PBEsol on rescaled r2SCAN geometries run on one additional Cl atom incorporated in an amorphous Al60Ti40 matrix, averaged over supercells, no ZPE correction (remark: not checked against measurements; a site's energy may be too low, if the glass itself settled; a most stable site has a host atom moved to another place, and a lower one may have been missed; the glass itself settled at a site, which makes this unsure; the chain of hops may not join up in DFT; for H in metallic glasses such barriers are mostly above the measured ones; a learned potential made the glass) finished: activation energy for diffusion Q_d = 2.09 eV
PBEsol on rescaled r2SCAN geometries run on one additional He atom incorporated in an amorphous WSi2 matrix, in one cell, at the highest saddle of the easiest endless path, with nearby atoms W 1.81, Si 2.23, W 2.38 Å away, without zero-point energy (remark: not checked against measurements; a most stable site has a host atom moved to another place, and a lower one may have been missed; for H in metallic glasses such barriers are mostly above the measured ones; a learned potential made the glass) finished: activation energy for diffusion Q_d = 2.18 eV
r2SCAN run on one additional C atom incorporated in an amorphous Ta36Si14N50 matrix, averaged over supercells, no ZPE correction (remark: not checked against measurements; a cell of the glass isn't fully settled; the settled glass's own saddles weren't calculated, which makes the barrier unsure; a most stable site has a host atom moved to another place, and a lower one may have been missed; for H in metallic glasses such barriers are mostly above the measured ones; a learned potential made the glass) finished: activation energy for diffusion Q_d = 3.26 eV
r2SCAN run on an extra S atom in amorphous Ti35Si22N43, in one cell, at the highest saddle of the easiest endless path, with nearby atoms Ti 2.26, Ti 2.28, Ti 2.33, Ti 2.33, N 2.38, Ti 2.38 Å away, without zero-point energy (remark: not checked against measurements; a site's energy may be too low, if the glass itself settled; a most stable site has a host atom moved to another place, and a lower one may have been missed; for H in metallic glasses such barriers are mostly above the measured ones; a learned potential made the glass) finished: activation energy for diffusion Q_d = 3.58 eV
PBEsol on rescaled r2SCAN geometries run on one additional F atom incorporated in an amorphous Ta36Si14N50 matrix, averaged over supercells, no ZPE correction (remark: not checked against measurements; a cell of the glass isn't fully settled; the settled glass's own saddles weren't calculated, which makes the barrier unsure; a most stable site has a host atom moved to another place, and a lower one may have been missed; for H in metallic glasses such barriers are mostly above the measured ones; a learned potential made the glass) finished: activation energy for diffusion Q_d = 2.45 eV
RPBE on rescaled r2SCAN geometries run on an extra S atom in amorphous WSi2, in one cell, at the highest saddle of the easiest endless path, with nearby atoms Si 2.11, Si 2.13, W 2.31 Å away, without zero-point energy (remark: not checked against measurements; a most stable site has a host atom moved to another place, and a lower one may have been missed; for H in metallic glasses such barriers are mostly above the measured ones; a learned potential made the glass) finished: activation energy for diffusion Q_d = 3.13 eV
PBEsol on rescaled r2SCAN geometries run on an extra S atom in amorphous TaN, in one cell, at the highest saddle of the easiest endless path, with nearby atoms N 1.61, Ta 2.33, Ta 2.34, Ta 2.80 Å away, without zero-point energy (remark: not checked against measurements; the glass itself settled at a site, which makes this unsure; the glass itself settled at a saddle, which makes this unsure; a most stable site has a host atom moved to another place, and a lower one may have been missed; one hop may have a higher saddle; for H in metallic glasses such barriers are mostly above the measured ones; a learned potential made the glass) finished: activation energy for diffusion Q_d = 5.10 eV
PBEsol on rescaled r2SCAN geometries run on one additional Cl atom incorporated in an amorphous W64B20N16 matrix, in one cell, at the highest saddle of the easiest endless path, with nearby atoms W 2.22, W 2.27, W 2.31, W 2.44, N 2.53, N 2.55, W 2.57 Å away, without zero-point energy (remark: not checked against measurements; a most stable site has a host atom moved to another place, and a lower one may have been missed; an unconverged hop may be higher; for H in metallic glasses such barriers are mostly above the measured ones; a learned potential made the glass) finished: activation energy for diffusion Q_d = 4.86 eV
r2SCAN run on one additional F atom incorporated in an amorphous TiN matrix, in one cell, at the highest saddle of the easiest endless path, with nearby atoms Ti 2.03, Ti 2.03, Ti 2.09, N 2.23 Å away, without zero-point energy (remark: not checked against measurements; the glass itself settled at a site, which makes this unsure; a most stable site has a host atom moved to another place, and a lower one may have been missed; for H in metallic glasses such barriers are mostly above the measured ones; a learned potential made the glass) finished: activation energy for diffusion Q_d = 3.29 eV
RPBE on rescaled r2SCAN geometries run on one additional Ar atom incorporated in an amorphous TiSi matrix, in one cell, at the highest saddle of the easiest endless path, with nearby atoms Ti 2.31, Ti 2.33, Ti 2.38, Ti 2.52, Ti 2.92 Å away, without zero-point energy (remark: not checked against measurements; a most stable site has a host atom moved to another place, and a lower one may have been missed; for H in metallic glasses such barriers are mostly above the measured ones; a learned potential made the glass) finished: activation energy for diffusion Q_d = 3.21 eV
r2SCAN run on one additional O atom incorporated in an amorphous W39Si23N38 matrix, averaged over supercells, no ZPE correction (remark: not checked against measurements; a most stable site has a host atom moved to another place, and a lower one may have been missed; a site's energy may be too low, if the glass itself settled; a cell of the glass isn't fully settled; the settled glass's own saddles weren't calculated, which makes the barrier unsure; a lower path may have been missed; for H in metallic glasses such barriers are mostly above the measured ones; a learned potential made the glass) finished: activation energy for diffusion Q_d = 3.38 eV
RPBE on rescaled r2SCAN geometries run on one additional F atom incorporated in an amorphous Ru70Ta30 matrix, averaged over supercells, no ZPE correction (remark: not checked against measurements; the glass itself settled at a site, which makes this unsure; a most stable site has a host atom moved to another place, and a lower one may have been missed; an unconverged hop may be higher; for H in metallic glasses such barriers are mostly above the measured ones; a learned potential made the glass) finished: activation energy for diffusion Q_d = 1.85 eV
PBEsol on rescaled r2SCAN geometries run on an extra Cl atom in amorphous Ta50Si20N30, in one cell, at the highest saddle of the easiest endless path, with nearby atoms Ta 2.50, Si 2.54, Ta 2.54, N 2.56, Si 2.60, Ta 2.62, N 2.65 Å away, without zero-point energy (remark: not checked against measurements; a site's energy may be too low, if the glass itself settled; a most stable site has a host atom moved to another place, and a lower one may have been missed; the chain of hops may not join up in DFT; for H in metallic glasses such barriers are mostly above the measured ones; a learned potential made the glass) finished: activation energy for diffusion Q_d = 2.95 eV
RPBE on rescaled r2SCAN geometries run on an extra Br atom in amorphous WSi2, in one cell, at the highest saddle of the easiest endless path, with nearby atoms Si 2.40, W 2.48, Si 2.50, Si 2.57, Si 2.72 Å away, without zero-point energy (remark: not checked against measurements; a site's energy may be too low, if the glass itself settled; a most stable site has a host atom moved to another place, and a lower one may have been missed; for H in metallic glasses such barriers are mostly above the measured ones; a learned potential made the glass) finished: activation energy for diffusion Q_d = 3.64 eV